{"formula": "Ru2Si", "sg": "Pnma", "case": "free-standing 0.79 nm diameter [010] nanowire, 15 atoms per repeat, as Ru10Si5, 300 K, current along the wire", "xc": "PBEsol on rescaled r2SCAN geometries", "remark": "not checked against measurements; functionals differ widely on its moments", "ballistic conductance at -0.2 eV relative to the Fermi level [G₀]": 4.24, "ballistic conductance at -0.1 eV relative to the Fermi level [G₀]": 3.96, "ballistic conductance at +0.1 eV relative to the Fermi level [G₀]": 3.42, "ballistic conductance at +0.2 eV relative to the Fermi level [G₀]": 3.19}
{"formula": "Ni2 Si1", "sg": "Pnma", "case": "free-standing [010] nanowire (d = 1.05 nm), 30 atoms per repeat, as Ni20Si10, 300 K, current along the wire", "xc": "RPBE on rescaled r2SCAN geometries", "remark": "not checked against measurements; functionals differ widely on its moments; its moments gain little, and may vanish with more k-points", "ballistic conductance at -0.2 eV relative to the Fermi level [G₀]": 6.14, "ballistic conductance at -0.1 eV relative to the Fermi level [G₀]": 6.80, "ballistic conductance at +0.1 eV relative to the Fermi level [G₀]": 6.16, "ballistic conductance at +0.2 eV relative to the Fermi level [G₀]": 8.11}
{"formula": "Al1 Nb3", "sg": "Pm-3n", "case": "free-standing [100] nanowire (d = 0.42 nm), 4 atoms per repeat, as AlNb3, 300 K, current along the wire", "xc": "RPBE on rescaled r2SCAN geometries", "remark": "not checked against measurements; gapped, so only thermal carriers conduct and the value is very unsure", "ballistic conductance Gb [G₀]": 0.0017, "Sharvin conductance per unit area [×10¹⁵ S/m²]": 0.0009, "area-normalized ballistic conductance relative to bulk": 0.0010, "conductivity ratio σ/σ_bulk assuming equal, constant relaxation times": 0.0006}
{"formula": "Al3 Pt2", "sg": "P-3m1", "case": "free-standing [0001] nanowire (d = 0.62 nm), 10 atoms per repeat, as Al6Pt4, 300 K, current along the wire", "xc": "PBEsol + non-self-consistent spin-orbit coupling on rescaled r2SCAN geometries", "remark": "not checked against measurements", "ballistic conductance at -0.2 eV relative to the Fermi level [G₀]": 2.34, "ballistic conductance at -0.1 eV relative to the Fermi level [G₀]": 1.02, "ballistic conductance at +0.1 eV relative to the Fermi level [G₀]": 0.718, "ballistic conductance at +0.2 eV relative to the Fermi level [G₀]": 1.11}
{"formula": "Al2 Au1", "sg": "Fm-3m", "case": "free-standing [100] nanowire (d = 0.59 nm), 9 atoms per repeat, as Al6Au3, 300 K, current along the wire", "xc": "PBEsol + non-self-consistent spin-orbit coupling on rescaled r2SCAN geometries", "remark": "not checked against measurements; partly reconstructed from the ideal cut; run without spin, though it may be magnetic", "ballistic conductance Gb [G₀]": 2.69, "Sharvin conductance per unit area [×10¹⁵ S/m²]": 0.772, "area-normalized ballistic conductance relative to bulk": 1.17, "conductivity ratio σ/σ_bulk assuming equal, constant relaxation times": 0.444}
{"formula": "N1 Ta1", "sg": "Fm-3m", "case": "free-standing [111] nanowire (d = 0.65 nm), 24 atoms per repeat, as Ta12N12, 300 K, current along the wire", "xc": "DFT (r2SCAN)", "remark": "not checked against measurements; partly reconstructed from the ideal cut; magnetic here, unlike the bulk, perhaps spuriously; functionals differ widely on its moments; another spin state competes; gapped, so only thermal carriers conduct and the value is very unsure", "ballistic conductance Gb [G₀]": 0.0081, "Sharvin conductance per unit area [×10¹⁵ S/m²]": 0.0019, "area-normalized ballistic conductance relative to bulk": 0.0011, "conductivity ratio σ/σ_bulk assuming equal, constant relaxation times": 0.0001}
{"formula": "OsAl", "sg": "Pm-3m", "case": "free-standing 0.45 nm diameter [111] nanowire, 6 atoms per repeat, as Al3Os3, 300 K, current along the wire", "xc": "PBEsol on rescaled r2SCAN geometries", "remark": "not checked against measurements", "ballistic conductance Gb [G₀]": 4.00, "Sharvin conductance per unit area [×10¹⁵ S/m²]": 1.99, "area-normalized ballistic conductance relative to bulk": 1.43, "conductivity ratio σ/σ_bulk assuming equal, constant relaxation times": 1.25}
{"formula": "Si2 Ti1", "sg": "Fddd", "case": "free-standing [001] nanowire (d = 0.43 nm), with a the shortest axis and c the longest, 9 atoms per repeat, as Ti3Si6, 300 K, current along the wire", "xc": "PBEsol on rescaled r2SCAN geometries", "remark": "not checked against measurements; partly reconstructed from the ideal cut", "ballistic conductance Gb [G₀]": 0.833, "Sharvin conductance per unit area [×10¹⁵ S/m²]": 0.441, "area-normalized ballistic conductance relative to bulk": 0.818, "conductivity ratio σ/σ_bulk assuming equal, constant relaxation times": 0.280, "majority-spin ballistic conductance fraction G_maj/(G_maj + G_min) [%]": 58}
{"formula": "Al1 Sc1", "sg": "Pm-3m", "case": "free-standing [111] nanowire (d = 0.77 nm), 14 atoms per repeat, as Al7Sc7, 300 K, current along the wire", "xc": "DFT (r2SCAN)", "remark": "not checked against measurements; partly reconstructed from the ideal cut; magnetic here, unlike the bulk, perhaps spuriously; very sensitive to the Fermi level", "ballistic conductance Gb [G₀]": 1.10, "Sharvin conductance per unit area [×10¹⁵ S/m²]": 0.185, "area-normalized ballistic conductance relative to bulk": 0.487, "conductivity ratio σ/σ_bulk assuming equal, constant relaxation times": 0.351, "majority-spin ballistic conductance fraction G_maj/(G_maj + G_min) [%]": 51}
{"formula": "Al3 Ni2", "sg": "P-3m1", "case": "free-standing [2-1-10] nanowire (d = 1.08 nm), 27 atoms per repeat, as Al16Ni11, 300 K, current along the wire", "xc": "RPBE on rescaled r2SCAN geometries", "remark": "not checked against measurements", "ballistic conductance at -0.2 eV relative to the Fermi level [G₀]": 7.08, "ballistic conductance at -0.1 eV relative to the Fermi level [G₀]": 5.76, "ballistic conductance at +0.1 eV relative to the Fermi level [G₀]": 6.19, "ballistic conductance at +0.2 eV relative to the Fermi level [G₀]": 5.96}
{"formula": "Co", "sg": "Fm-3m", "case": "free-standing 0.99 nm diameter [110] nanowire, 18 atoms per repeat, 300 K, current along the wire", "xc": "r2SCAN on rescaled PBEsol geometries", "remark": "not checked against measurements; a lower magnetic state may have been missed", "ballistic conductance Gb [G₀]": 13.0, "Sharvin conductance per unit area [×10¹⁵ S/m²]": 1.28, "area-normalized ballistic conductance relative to bulk": 0.985, "conductivity ratio σ/σ_bulk assuming equal, constant relaxation times": 0.929, "majority-spin ballistic conductance fraction G_maj/(G_maj + G_min) [%]": 49}
{"formula": "ZrSi2", "sg": "Cmcm", "case": "free-standing 0.42 nm diameter [100] nanowire, 3 atoms per repeat, as ZrSi2, 300 K, current along the wire", "xc": "RPBE on rescaled r2SCAN geometries", "remark": "not checked against measurements; another spin state competes", "ballistic conductance Gb [G₀]": 1.38, "Sharvin conductance per unit area [×10¹⁵ S/m²]": 0.773, "area-normalized ballistic conductance relative to bulk": 2.26, "conductivity ratio σ/σ_bulk assuming equal, constant relaxation times": 1.70, "majority-spin ballistic conductance fraction G_maj/(G_maj + G_min) [%]": 63}
{"formula": "Al3 Sc1", "sg": "Pm-3m", "case": "free-standing [100] nanowire (d = 2.53 nm), 120 atoms per repeat, as Al90Sc30, 300 K, current along the wire", "xc": "DFT (r2SCAN)", "remark": "not checked against measurements", "ballistic conductance Gb [G₀]": 23.4, "Sharvin conductance per unit area [×10¹⁵ S/m²]": 0.362, "area-normalized ballistic conductance relative to bulk": 0.622, "conductivity ratio σ/σ_bulk assuming equal, constant relaxation times": 0.368}
{"formula": "Re", "sg": "P6_3/mmc", "case": "free-standing [2-1-10] nanowire (d = 0.45 nm), 3 atoms per repeat, 300 K, current along the wire", "xc": "RPBE on rescaled r2SCAN geometries", "remark": "not checked against measurements; functionals differ widely on its moments", "ballistic conductance at -0.2 eV relative to the Fermi level [G₀]": 3.90, "ballistic conductance at -0.1 eV relative to the Fermi level [G₀]": 4.14, "ballistic conductance at +0.1 eV relative to the Fermi level [G₀]": 3.99, "ballistic conductance at +0.2 eV relative to the Fermi level [G₀]": 3.68}
{"formula": "Si2 V1", "sg": "P6_222", "case": "free-standing [0001] nanowire (d = 0.61 nm), 15 atoms per repeat, as V5Si10, 300 K, current along the wire", "xc": "DFT (r2SCAN)", "remark": "not checked against measurements; partly reconstructed from the ideal cut; magnetic here, unlike the bulk, perhaps spuriously; functionals differ widely on its moments; its moments gain little, and may vanish with more k-points", "ballistic conductance Gb [G₀]": 1.25, "Sharvin conductance per unit area [×10¹⁵ S/m²]": 0.325, "area-normalized ballistic conductance relative to bulk": 0.808, "conductivity ratio σ/σ_bulk assuming equal, constant relaxation times": 0.641, "majority-spin ballistic conductance fraction G_maj/(G_maj + G_min) [%]": 52}
{"formula": "Al3 Ti1", "sg": "I4/mmm", "case": "free-standing [110] nanowire (d = 0.86 nm), D022 structure, 20 atoms per repeat, as Al15Ti5, 300 K, current along the wire", "xc": "RPBE on rescaled r2SCAN geometries", "remark": "not checked against measurements", "ballistic conductance Gb [G₀]": 3.61, "Sharvin conductance per unit area [×10¹⁵ S/m²]": 0.471, "area-normalized ballistic conductance relative to bulk": 0.984, "conductivity ratio σ/σ_bulk assuming equal, constant relaxation times": 0.439, "majority-spin ballistic conductance fraction G_maj/(G_maj + G_min) [%]": 52}
{"formula": "Ni", "sg": "Fm-3m", "case": "free-standing 1 nm diameter [100] nanowire, 26 atoms per repeat, 300 K, current along the wire", "xc": "r2SCAN on rescaled PBEsol geometries", "remark": "not checked against measurements; a lower magnetic state may have been missed", "ballistic conductance Gb [G₀]": 10.6, "Sharvin conductance per unit area [×10¹⁵ S/m²]": 1.04, "area-normalized ballistic conductance relative to bulk": 0.619, "conductivity ratio σ/σ_bulk assuming equal, constant relaxation times": 0.632, "majority-spin ballistic conductance fraction G_maj/(G_maj + G_min) [%]": 53}
{"formula": "C1 Ta1", "sg": "Fm-3m", "case": "free-standing [100] nanowire (d = 0.62 nm), 12 atoms per repeat, as Ta6C6, 300 K, current along the wire", "xc": "PBEsol on rescaled r2SCAN geometries", "remark": "not checked against measurements", "ballistic conductance at -0.2 eV relative to the Fermi level [G₀]": 3.01, "ballistic conductance at -0.1 eV relative to the Fermi level [G₀]": 3.12, "ballistic conductance at +0.1 eV relative to the Fermi level [G₀]": 3.63, "ballistic conductance at +0.2 eV relative to the Fermi level [G₀]": 3.88}
{"formula": "Hf1 Si2", "sg": "Cmcm", "case": "free-standing [001] nanowire (d = 0.58 nm), 6 atoms per repeat, as Hf2Si4, 300 K, current along the wire", "xc": "PBEsol + non-self-consistent spin-orbit coupling on rescaled r2SCAN geometries", "remark": "not checked against measurements", "ballistic conductance Gb [G₀]": 4.31, "Sharvin conductance per unit area [×10¹⁵ S/m²]": 1.27, "area-normalized ballistic conductance relative to bulk": 3.05, "conductivity ratio σ/σ_bulk assuming equal, constant relaxation times": 2.18}
{"formula": "Pt2 Si1", "sg": "I4/mmm", "case": "free-standing [110] nanowire (d = 0.65 nm), 12 atoms per repeat, as Pt8Si4, 300 K, current along the wire", "xc": "DFT (r2SCAN)", "remark": "not checked against measurements; partly reconstructed from the ideal cut; gapped, so only thermal carriers conduct and the value is very unsure", "ballistic conductance Gb [G₀]": 1.22, "Sharvin conductance per unit area [×10¹⁵ S/m²]": 0.283, "area-normalized ballistic conductance relative to bulk": 0.525, "conductivity ratio σ/σ_bulk assuming equal, constant relaxation times": 0.279}